Computed values

Q: What does r2SCAN meta-GGA give for vanadium (V, which isn't a vacancy) on B's site in zinc-blende BP in F-43m?
A: The shortest V–P separation, defect charge +1 is 2.17 Å and the off-centre displacement of the V atom at charge +1 is 0.45 Å.